compound; space group; case; theory; remark; result
H2InCl5; P1; -; r2SCAN+D3(BJ); without LO-TO splitting; maximum zone-center phonon frequency (no LO-TO splitting) 2748 cm⁻¹
Sc2AlN3; C2/m; -; GGA-PBEsol; -; cell volume per atom 10.3 A^3/atom
SnO; P63mc; -; LDA; without LO-TO splitting; maximum zone-center phonon frequency (no LO-TO splitting) 537 cm⁻¹
Cd3HgS2Se2; R3m; biaxially strained by +3% in the (10-10) plane; PET-MAD-S 1.6 (machine-learned potential); -; lowest zone-centre optic mode frequency (negative when imaginary) 22.89 cm⁻¹
HfZnIn; P63/mmc; -; MACE-MPA-0 (machine-learned potential); -; ΔHf -0.12 eV per atom
B2 RuAl; -; biaxially strained by +1.5% in the (110) plane, cell otherwise fixed; PET-MAD-S 1.6 (machine-learned potential); -; "E_strain 8.387 meV atom⁻¹; avg. in-plane stress (+ = tension) 6.512 GPa"
SrPbBr4; P4/mmm; -; GGA-PBEsol; -; bulk modulus B 34 GPa
Zr6MoW3; Amm2; -; GGA-PBEsol; -; cell volume per atom 19.0 A^3/atom
KRbAgRhF6; F-43m; -; GGA-PBEsol; -; static k value 14.9
SrCaMg4Ga2Sn2; Amm2; -; LDA; doubtful: it includes the strain energy of another functional's geometry; ΔHf -0.43 eV per atom
Hf2Se4I3Br; P1; -; BEEF-vdW; -; average electron effective mass 1.01 m_e
SrNiSi; P4/nmm; biaxially strained by +0.5% in the (001) plane; CHGNet 0.3.0 (machine-learned potential); doubtful: it relaxed to a cell whose proportions differ from the given one's by over 8%; "E_strain 0.319 meV atom⁻¹; avg. in-plane stress (+ = tension) 0.379 GPa"
AgCuF6; R-3; -; PBEsol+U; doubtful: a missing or small moment may come from starting with too little spin, or none; computed VBM–CBM gap 0.00 eV
Cu3Sc3SiSe8; P-4; -; PET-OMAD-S (machine-learned potential); -; cell volume per atom 23.8 A^3/atom
FePt2; Immm; -; HSE12s; doubtful: it relaxed to a cell whose proportions differ from the given one's by over 8%; computed VBM–CBM gap 0.00 eV
Li2TiN2; P-3m1; uniaxially strained by +2.4% along [1-100]; DD-RSH-CAM; -; computed VBM–CBM gap 2.18 eV